{"formula": "gallium(III) nitride", "sg": "No. 186", "case": "primary N recoil, wurtzite structure, bonded to 4 Ga, 192-atom cell at 0 K, kicked along [0.19 0.81 -1 0.17], 14° from pointing at a bonded neighbour, on a line that passes 0.5 Å from the Ga atom 1.9 Å ahead, one trajectory after a recoil of 20.6 eV", "xc": "r²SCAN molecular dynamics", "potential energy increase ΔU with respect to the ideal lattice after 26.71 fs [eV]": 11.49, "potential energy increase ΔU with respect to the ideal lattice after 39.01 fs [eV]": 13.07, "potential energy increase ΔU with respect to the ideal lattice after 57.66 fs [eV]": 15.24, "potential energy increase ΔU with respect to the ideal lattice after 88.88 fs [eV]": 16.49, "potential energy increase ΔU with respect to the ideal lattice after 130.99 fs [eV]": 14.80, "potential energy increase ΔU with respect to the ideal lattice after 197 fs [eV]": 11.56}
{"formula": "α-cristobalite SiO2(101) slab with single (Q3) silanols at a coverage of 4.9 nm⁻²", "case": "C atom (in C2H7NOSb; bonded to 3 H and N; C-N 1.47 Å) of the adsorbed product of the step O-Sb(NMe2)2* + H2O → O-Sb(NMe2)(OH)* + HNMe2 (earlier: Sb(NMe2)3 binds at O-H and loses NMe2 as HNMe2), coverage 0.61 per nm²", "xc": "PBEsol ΔSCF on r²SCAN+rVV10 geometries", "remark": "not checked against measurements; the product may have lower forms; less sure, as electrons probably drifted into a level that the hole pulls down", "core-level C 1s binding-energy shift (relative to C bonded to 3 H and N in gaseous Sb(NMe2)3) [eV]": 1.00}
{"formula": "YF3(010)", "case": "reaction YI2* + F* → Y vacancy + YFI2(g) at a top Y atom (originally bonded to 8 F), 1.66 nm² cell", "xc": "RPBE//r²SCAN+rVV10", "remark": "not checked against measurements", "energy change on desorption of the etch product [eV]": 2.73}
{"formula": "(Zn, Ti) co-doped layered hexagonal AlN with 8.33% Zn and 8.33% Ti on the cation sites, layers held flat", "case": "clamped to the wurtzite phase's (0001) plane at -3% biaxial strain, one quasi-random Al40Zn4Ti4N48 cell", "xc": "HSE06 on r²SCAN+rVV10 geometries", "remark": "not checked against measurements", "energy of the highest occupied state measured from the wurtzite film's, with the anions as the common reference [eV]": 1.02, "bottom of the conduction band relative to that in the wurtzite film after aligning at the anion sites [eV]": 0.57}
{"formula": "beta-Ga2O3", "sg": "C2/m", "case": "Bi on Ga's site, octahedral Ga site, neutral, 1e20 defects/cm³", "xc": "r²SCAN + T-matrix and Boltzmann transport", "remark": "this method missed its lab check", "⟨τph-def⁻¹⟩ at 1.5 THz (mass difference only) [ns⁻¹]": 2.8, "⟨τph-def⁻¹⟩ at 2 THz (mass difference only) [ns⁻¹]": 18, "⟨τph-def⁻¹⟩ at 3 THz (mass difference only) [ns⁻¹]": 100, "⟨τph-def⁻¹⟩ at 4 THz (mass difference only) [ns⁻¹]": 53, "⟨τph-def⁻¹⟩ at 6 THz (mass difference only) [ns⁻¹]": 29}
{"formula": "bare Cu(111)", "case": "surface Cu atom (bonded to H and 9 Cu, and to Al of the adsorbate; 0.1 Å above the adsorbate-free surface's top heavy atom; one of 2 alike) beside intact adsorbed AlH3(NEtMe2), coverage 1.14 per nm²", "xc": "PBEsol ΔSCF on r²SCAN+rVV10 geometries", "remark": "its lab check passed, but had no case like this; at best metastable, as a reacted form is lower", "Cu 2p3/2 BE (vs. EF, one-point calibration to experiment) [eV]": 933.26, "Cu 2p3/2 core-level shift with respect to the substrate line [eV]": 0.45}
{"formula": "Zn-O bond cleavage in Zn(OH)(H2O)2-OIn(OH)2(H2O) (a cluster model for In, Ga, Zn or Sn oxides such as IGZO or ITO) by aqueous HCl", "case": "3 further explicit waters, etchant at 1 mol/L, its parts already together, a path on which the metal first binds the new group", "xc": "ωB97M-V/C-PCM//B3LYP-D4", "remark": "this method missed its lab check; includes the metal's uptake of water; the metal may hold too few waters; forms with a further bridge, which can be much lower, were left out", "free energy of the pre-reaction complex with respect to the isolated reactants at 25 °C [kJ/mol]": -97.4, "ΔG_TS1 relative to the sum of the isolated reactants (Zn–Cl bond making, T = 25 °C) [kJ/mol]": -84.5, "relative Gibbs energy ΔG of the intermediate (bond uncleaved, incoming non-water group bound to the metal, 25 °C, separated reactants as zero) [kJ/mol]": -123.0, "ΔG‡_TS2 vs. infinitely separated reactants, Zn-O formation with Zn-O scission, 25 °C [kJ/mol]": -82.9, "product-complex free energy at 25 °C, referenced to the free reactants [kJ/mol]": -104.9}
{"formula": "zinc blende indium(III) phosphide", "case": "antisite indium on the phosphorus sublattice, net spin 3 μB at charge +1 and 2 μB at charge 0", "xc": "HSE", "remark": "from an extrapolated curve; such barriers missed their lab check, and real ones can be far lower", "classical electron capture barrier at charge +1 from the configuration coordinate diagram [eV]": 0.12}